DFT results

am-InGaZnO4, Ga atom (bonded to 4 O; 3.02 Å from the defect) at interstitial H (charge -1; as a hydroxyl; nearest metals Zn at 2.4 Å, Zn at 2.6 Å, In at 2.8 Å, In at 2.8 Å and In at 2.9 Å); r2SCAN meta-GGA (remark: not checked against measurements; a learned potential made the glass; it may ionize in a larger cell; metals trap two of the electrons, and in HSE06 such forms are almost never as stable as charge +1; without the cell's charged background, about 0.2 eV higher per unit of positive charge; with the core hole its sign may differ); initial-state Ga 1s binding-energy shift (relative to its element's mean in the defect-free film): 0.01 eV; initial-state Ga 1s binding-energy shift (relative to the same atom without the defect): 0.00 eV